Computed values

| Crystal | Space group | System | Theory | Surface energy [J/m2] |
|---|---|---|---|---|
| Sc3Ni2Ir(102) surface | P4/mmm, tetragonal | spin polarization neglected | r²SCAN+rVV10 | 2.03 |
| Sc2MoO6 | P321 | (10-10) surface | r²SCAN+rVV10 | 1.30 |